silicon (Si) [No. 227], Al on an interstitial site at the Frank sessile partial dislocation of interstitial type, Burgers vector 1/3⟨111⟩, line along ⟨110⟩, fault plane (111), core structure: 5/7 ring, with every atom fourfold, one defect per 15.4 Å of line by r²SCAN -> shortest bond length of Al at the dislocation core in the -1 charge state 2.51 Å, net atomic charge of Al at the dislocation core from Löwdin population analysis, charge state -1 0.04 e, distance from the dislocation core center to the most stable site, q = -1 3.5 Å, Voronoi excess volume, before segregation, of its most favourable core site at charge -1 6.0 %
ruthenium (Ru) [No. 194], Al_Ru at an edge ⟨a⟩ dislocation with a prismatic glide plane, Burgers vector 1/3⟨11-20⟩, line along [0001], glide plane (1-100), one defect per 8.5 Å of line by GGA-PBEsol -> nearest-neighbor distance of Al at the dislocation core 2.58 Å, Löwdin atomic charge of Al at the dislocation core -0.51 e, separation between the most favourable binding site and the centre of the dislocation core 1.6 Å, percentage excess in Voronoi volume at its preferred site in the pristine core 21.2 %
Al interstitial in hydrogenated amorphous silicon (a-Si:H, 10 at.% H), charge +1, mean over cells' lowest sites by r²SCAN (remark: this method missed its lab check; a learned potential made the glass) -> d$_{NN}$ of Al 2.22 Å
GaN [P63mc], Al on Ga's site at the threading edge (a-type) dislocation, Burgers vector 1/3⟨11-20⟩, line along [0001], glide plane (1-100), core structure: 8 ring, one defect per 10.4 Å of line by r²SCAN -> shortest bond length of Al at the dislocation core in the 0 charge state 1.8 Å, net atomic charge of Al at the dislocation core from Löwdin population analysis, charge state 0 1.11 e, distance from the dislocation core center to the most stable site, q = 0 2.0 Å, Voronoi excess volume, before segregation, of its most favourable core site at charge 0 -8.3 %
interstitially incorporated Al in amorphous In$_2$O$_3$, charge +3, mean over cells' lowest sites by r²SCAN (remark: this method missed its lab check; a learned potential made the glass) -> d$_{NN}$ of Al 1.79 Å
interstitially incorporated Al in amorphous Ta$_2$O$_5$, charge +3, mean over cells' lowest sites by r²SCAN (remark: this method missed its lab check; a learned potential made the glass) -> d$_{NN}$ of Al 1.76 Å
interstitially incorporated Al in amorphous Al$_2$SiO$_5$, charge +1, mean over cells' lowest sites by r²SCAN (remark: this method missed its lab check; a learned potential made the glass) -> d$_{NN}$ of Al 1.75 Å
interstitially incorporated Al in amorphous MgAl$_2$O$_4$, charge 0, mean over cells' lowest sites by r²SCAN (remark: this method missed its lab check; a learned potential made the glass; an electronic state is unsure) -> d$_{NN}$ of Al 1.81 Å